{"formula": "the reaction PO* → O* + P* on Si-terminated C54-TiSi2(111)", "xc": "rev-vdW-DF2", "remark": "this method missed its lab check", "E_TS − E_IS, with the adsorbed reactant as initial state [eV]": 0.16}
{"formula": "CHCC* → CH* + C2* on Al/Rh-terminated RhAl(110)", "xc": "optB88-vdW//rev-vdW-DF2", "remark": "the same calculation in rev-vdW-DF2 missed its lab check", "E_TS − E_IS, with the adsorbed reactant as initial state [eV]": 1.44}
{"formula": "CH₃CH₂CHC(ads) → CH₃CHCHC(ads) + H(ads) on TiSi(210) (Si termination, b < c < a setting)", "xc": "rev-vdW-DF2", "remark": "this method missed its lab check", "E_TS − E_IS, with the adsorbed reactant as initial state [eV]": 0.37}
{"formula": "reaction Cu(dmap)2* → Cu(CH3N(CH3)CH2C(CH3)O)(dmap)* + H* on Al-terminated θ-CuAl2(001) precovered with 3.8 CH3 per nm²", "case": "1.83 nm² cell, dmap: 1-dimethylamino-2-propoxide", "xc": "optB88-vdW//rev-vdW-DF2", "remark": "the same calculation in rev-vdW-DF2 missed its lab check on clean surfaces' barriers; the surface itself rearranges; the layer rearranges into a higher form than its reference, and a lower one may exist; the barrier may be too high, as the path starts above the reactants' lowest state; the search may have missed a lower arrangement of the layer", "E_TS − E_IS, with the adsorbed reactant as initial state [eV]": 1.67}